Computed values

## Al1 Ga2 In1 Sb4(11-20) surface (P3m1, No. 156), film 11.0 angstroms in thickness
HSE06+D3(BJ) results
electron affinity: 3.71 eV

## zinc-blende AlAs (F-43m), (110) surface, 18.1 Å film
WC results
electron affinity: 4.38 eV
lab value: AlAs (F-43m): electron affinity = 3.5 eV (300 K)

## S3 Se1 Te1 Zn5(100) surface (Imm2, No. 44), film 5.9 angstroms in thickness
GGA-PBEsol results
electron affinity: 3.76 eV

## BiSbSe3 (R3m), sheet, 3 layers
r²SCAN+D4 results
remark: doubtful
electron affinity: 5.09 eV

## zinc-blende InSb (F-43m), (110) surface, 9.4 Å film
GGA-PBE results
electron affinity: 3.87 eV
lab value: electron affinity = 4.59 eV (single crystal, (110) face, photoelectric threshold minus gap)

## ordered GaP0.2As0.8(11-20) surface (R3m, No. 160), film 6.0 angstroms in thickness
HSE06+D3(BJ) results
electron affinity: 4.56 eV

## B1 P1(11-20) surface (R-3m, No. 166), film 9.7 angstroms in thickness
r²SCAN+D3(BJ)-ATM results
electron affinity: 4.87 eV

## Cd2 S3 Se2 Zn3(11-20) surface (R3m, No. 160), film 4.0 angstroms in thickness
HSE results
electron affinity: 3.14 eV